Ti<sub>6</sub>C<sub>3</sub>SO (C2); optB86b-vdW+U; average DOS within approximately ±0.4 eV of the Fermi level: 0.435 states/eV per atom
IrNiGe<sub>2</sub>(0 1 0) slab (Pmc2<sub>1</sub>), film thickness 11.9 Å; PBEsol; surface formation energy: 2.49 J/m²
MgZr<sub>2</sub>Rh(1 1 0) slab (P4mm), film thickness 9.1 Å; LDA; average DOS within approximately ±0.2 eV of the Fermi level: 0.880 states/eV per atom
RbPS<sub>3</sub> (Immm), Sb atom occupying a P lattice site (Sb<sub>P</sub>), substitution level 1/8; HSE06; computed max. energy gap near E<sub>F</sub>: 2.703 eV; computed electronic gap between occupied and empty levels: 2.703 eV
Cs<sub>2</sub>SnCl<sub>3</sub>Br(1 0 0) slab (I4mm), film thickness 5.5 Å; PBEsol+D3; VBM depth below vacuum: 4.72 eV
Ca<sub>2</sub>LaCu<sub>4</sub>Si<sub>4</sub> (C2/m), Ag atom occupying a Cu lattice site (Ag<sub>Cu</sub>) (3-fold site), substitution level 1/12; HSE06; ΔE<sub>sub</sub>: 0.31 eV
Ti<sub>2</sub>NbCo<sub>3</sub> (C2/c), vanadium atom occupying a Nb lattice site, substitution level 1/4; PBEsol; average DOS within approximately ±0.4 eV of the Fermi level: 0.830 states/eV per atom
NaAlF<sub>4</sub> (sodium tetrafluoroaluminate) (Cmcm); HSE06; computed direct band gap: 9.208 eV
Sr2SnO4 (P42/ncm), Cr substituting for Sn, 1 in 4; PBEsol+U; net spin magnetisation per cell: 2 μB; largest single-site spin moment (m<sub>max</sub>): 1.979 μB
K<sub>4</sub>CdCl<sub>6</sub> (potassium hexachlorocadmate) (R-3c), neutral K vacancy (V<sub>K</sub>) (6-fold site), simulation box of 44 atoms; LDA; computed max. energy gap near E<sub>F</sub>: 3.952 eV; computed electronic gap between occupied and empty levels: 0.000 eV
TiPd<sub>2</sub>Sn, film, in (100) orientation,, thickness ≈ 8 Å, indexed as {110} in the underlying tetragonal cell, Rh substituted for the outermost Pd; PBEsol; work function φ: 4.16 eV
WP (tungsten phosphide) (P-6m2); r2SCAN; average DOS within approximately ±0.4 eV of the Fermi level: 0.374 states/eV per atom
Na<sub>2</sub>ZrSe<sub>3</sub>(0 1 0) slab (C2/m), film thickness 6.0 Å; PBEsol; EA: 4.79 eV
Sc<sub>4</sub>RhPt<sub>2</sub>Pd (R-3m), Ni atom occupying a Pt lattice site (Ni<sub>Pt</sub>), substitution level 1/8; PBEsol; average DOS within approximately ±0.4 eV of the Fermi level: 0.626 states/eV per atom
Sc<sub>4</sub>P<sub>3</sub>S (Cmmm); PBEsol; B<sub>0</sub>: 106 GPa
Hf<sub>2</sub>S<sub>3</sub>Se (Pm), two-dimensional structure, 2 layers thick; HSE06+D3 (remark: doubtful); VBM depth below vacuum: 6.63 eV
Pd<sub>2</sub>Au<sub>5</sub>AgHg (Cm); r2SCAN; formation energy per atom: -0.08 eV atom⁻¹
Ca2PbBr6 (P-31m), (10-10) surface, 6.3 Å film; r2SCAN; VBM depth below vacuum: 6.46 eV
Mg<sub>3</sub>Pt<sub>12</sub>Bi (P4/mmm), neutral Pt vacancy (V<sub>Pt</sub>) (site 5 of 5), 32-atom supercell, referenced to the pure elements; r2SCAN+D3(BJ)+SOC (remark: doubtful: it includes the strain energy of another functional's geometry); defect formation energy: 0.91 eV
Nb<sub>2</sub>W<sub>2</sub>Se<sub>5</sub>Te<sub>3</sub> (P1); rev-vdW-DF2; average DOS within approximately ±0.4 eV of the Fermi level: 0.577 states/eV per atom
MgHgTe<sub>2</sub>(1 0 0) slab (Pmn2<sub>1</sub>), film thickness 6.9 Å; r2SCAN; surface formation energy: 0.28 J/m²
TiSiGe (Pm); PBEsol; B<sub>0</sub>: 130 GPa
Hf<sub>2</sub>FeIn(1 1 0) slab (P4/mmm), film thickness 8.6 Å; HSE06; work function φ: 4.35 eV
Pd<sub>2</sub>Au<sub>5</sub>Ag<sub>2</sub> (C2/m); r2SCAN; computed bandgap: 0.00 eV